First-principles data

Calculations on a Ga atom (neighbours O at 1.86, 1.86 and 1.86 Å; H at 1.54 Å; nearest metal Zn at 3.16 Å; 1.54 Å from the defect) at an O vacancy holding two H (charge 0; as two H on metals; the missing O was bonded to 2 In, 1 Ga and 1 Zn; nearest metals Zn at 2.0 Å, Ga at 2.4 Å, In at 2.5 Å, In at 2.5 Å and Ga at 3.3 Å) in low-density a-InGaZnO4 (ρ = 4.75 g/cm³) with LAK on r2SCAN geometries (remark: such values missed their lab check; a learned potential made the glass) yield a quadrupole coupling C_Q of ⁷¹Ga of -19.6 MHz and a field-gradient asymmetry η of 0.61.

With dielectric-dependent range-separated hybrid r2SCAN, we obtain for 1T-SnS2 (monolayer, free-standing), defect: V_Sn (remark: a charge is only barely stable; such values missed their lab check) a transition level above valence band (-1/-2) of 2.94 eV, a transition level below conduction band (-1/-2) of 0.64 eV and a transition level relative to the vacuum level (-1/-2) of -5.08 eV.

Calculations on TiN(111), with a full layer of O in the places of the next N, after adsorbing 6.5 F per nm² (0.93 nm² cell) with rev-vdW-DF2//r2SCAN+rVV10 (remark: a rebuilt layer, which a real surface needn't reach) yield a work function of 6.49 eV and a change in work function from the unmodified surface of 0.68 eV.

With DD-r2SCAN, we obtain for a Mo atom occupying a Ga lattice site in GaN (gallium(III) nitride) (net spin 1 μB at charge +2 and 2 μB at charge +1) a mass-weighted displacement ΔQ between the charge states (+2/+1) of 1.14 amu^½ Å and a largest displacement of an atom between the charge states (+2/+1) of 0.08 Å.

With r2SCAN with HSE06 band edges, we obtain for a Mo interstitial defect in sinoite (disilicon dinitride oxide) (remark: a lower state may be missing; an unsure finite-size correction; such peaks were too low in GaN) an emission peak if radiative (electron capture at charge +2) of 2.39 eV.

With HSE06 on r2SCAN geometries, we obtain for an O atom (bonded to 3 Ga at 1.86 to 1.87 Å) in amorphous Ga-Zn-O with Ga:Zn = 5:1 (defect-free, quenched sample 2) (remark: such values missed their lab check; a learned potential made the glass) a quadrupole coupling C_Q of ¹⁷O of 5.78 MHz.

Calculations on Te on O's site in beta-Ga2O3 (space group C2/m) (on the O site with 3 Ga neighbours at a mean 1.91 Å, net spin 0 μB at charge +4 and 1 μB at charge +3) with DD-r2SCAN (remark: the same atoms are lower as another defect; a lower electronic state was found; one charge is never the lowest (negative U); one vibration describes it poorly; an unsure charge correction; such values missed their lab check) yield a Huang Rhys factor (charge +4, from the geometry of charge +3) of 41, an effective phonon energy (charge +4, along the +4/+3 configuration coordinate) of 48 meV and an effective phonon energy (charge +3, along the +4/+3 configuration coordinate) of 34 meV.

Calculations on the reaction 2 As (top layer) → As2(g) + a dimer vacancy (desorption of a group V dimer) at the two atoms of one dimer (bare As and bare As) on clean Si(001)-2×1, with its top layer of As (2.36 nm² cell) with r2SCAN+rVV10 (remark: for the first to leave a perfect terrace; its electronic state is in doubt) yield a zero-point correction to the reaction energy (to the separated products) of -0.08 eV.